First-principles data

Task: estimate the PBEsol result for the polar Pca2₁ phase of HfO$_{2}$ with 6.25 cat.% In and 6.25 cat.% Nb (stress-free, one quasi-random Hf28In2Nb2O64 cell) (remark: not checked against measurements).
Answer: calculated band gap (counting any defect levels) 3.13 eV

Task: estimate the HSE06 on r2SCAN+rVV10 geometries result for polar orthorhombic Hf$_{0.5}$Zr$_{0.5}$O$_{2}$ (space group Pca2₁) ((001) film at 0% biaxial strain, one quasi-random Hf16Zr16O64 cell) (remark: not checked against measurements).
Answer: calculated band gap 5.72 eV

Task: estimate the DD-PBE0 on r2SCAN+rVV10 geometries result for TiO$_{2}$:Ge (rutile, 1 Ge_Ti in 8 f.u.) ((110) film at 0% biaxial strain, space group C2/m) (remark: not checked against measurements; for one orientation of the dopants).
Answer: calculated band gap 3.13 eV

Task: estimate the LDA result for tetragonal (P42/nmc) HfO2 with Ca on 3.12% of the cation sites and compensating vacancies on 1.56% of the O sites (clamped to the polar phase's (001) plane at -3% biaxial strain, in its own lowest orientation, one quasi-random Hf31CaO63 cell) (remark: not checked against measurements).
Answer: calculated band gap (counting any defect levels) 3.99 eV

Task: estimate the HSE06 on r2SCAN+rVV10 geometries result for antipolar orthorhombic (Pbca) HfO2 with Mg on 3.12% of the cation sites and compensating vacancies on 1.56% of the O sites (clamped to the polar phase's (111) plane at -1% biaxial strain, in its own lowest orientation, one quasi-random Hf31MgO63 cell) (remark: not checked against measurements).
Answer: calculated band gap (counting any defect levels) 5.50 eV

Q: What does HSE06 on r2SCAN+rVV10 geometries give for the 180° (010) wall between ferroelectric domains of Pca21 orthorhombic HfO$_{2}$ (with the tetragonal pattern reversed and the polar layers shifted by half a cell, at -3% biaxial strain across the polar axis) (remark: not checked against measurements)?
A: The calculated band gap (of a single domain, on the supercell's k-mesh) is 6.05 eV, the calculated band gap (with the walls, on the supercell's k-mesh) is 5.35 eV, the valence band edge relative to a single domain's is 0.57 eV and the conduction band edge relative to a single domain's is -0.13 eV.

Q: What does HSE06 on r2SCAN+rVV10 geometries give for a SrTiO$_{3}$/BaTiO$_{3}$ superlattice (perovskite structure, (110) orientation) (1 and 1 cation planes in turn, stress-free, space group Pm) (remark: not checked against measurements)?
A: The calculated band gap is 3.56 eV.

Task: estimate the HSE06 on r2SCAN+rVV10 geometries result for wurtzite Al$_{0.75}$Sc$_{0.25}$N with 8.33% Ga on the cation sublattice ((0001) film at +1% biaxial strain, one quasi-random Al32Sc12Ga4N48 cell, lowest unconstrained path found for polarization reversal in 48 formula units).
Answer: calculated band gap (at the transition state) 3.99 eV

Task: estimate the r2SCAN result for Al-doped tetragonal (P42/nmc) HfO$_{2}$ with Al on 6.25% of cation sites and compensating vacancies on 1.56% of O sites (clamped to the polar phase's (111) plane at 0% biaxial strain, in its own lowest orientation, one quasi-random Hf30Al2O63 cell) (remark: not checked against measurements; the tetragonal cell is distorted, and is tetragonal only on average).
Answer: calculated band gap (counting any defect levels) 4.76 eV

Task: estimate the HSE06 on r2SCAN+rVV10 geometries result for w-AlN with 16.7% In on the cation sublattice, ordered as complete columns parallel to c (stress-free, Al40In8N48 cell) (remark: this method missed its lab check).
Answer: calculated band gap (counting any defect levels) 4.28 eV

Task: estimate the HSE06 result for monoclinic P21/c ZrO$_{2}$ co-doped with Ge (3.12%) and Ti (3.12%) on the cation sublattice (stress-free, one quasi-random Zr30GeTiO64 cell) (remark: not checked against measurements).
Answer: calculated band gap (counting any defect levels) 4.86 eV

Task: estimate the PBEsol result for antipolar orthorhombic (Pbca) ZrO2 with Sr on 6.25% of the cation sites and compensating vacancies on 3.12% of the O sites, with the dopants filling adjacent cation planes in turn, normal to the polar phase's c axis (stress-free, Zr30Sr2O62 cell) (remark: not checked against measurements).
Answer: calculated band gap (counting any defect levels) 3.62 eV